First-principles data

We ran r2SCAN + a Boltzmann size-effect model on tantalum monoboride (TaB) [Cmcm] ((110) single crystal, in-plane transport perpendicular to [001], fully diffuse surface scattering (p = 0)) (remark: not checked against measurements; its bulk resistivity comes from a calculation that missed its lab check) and found that its thin-film resistivity at 295 K (5 nm thick) is 20.3 μΩ cm, its thin-film resistivity at 295 K (10 nm thick) is 14.6 μΩ cm and its thin-film resistivity at 295 K (20 nm thick) is 11.5 μΩ cm.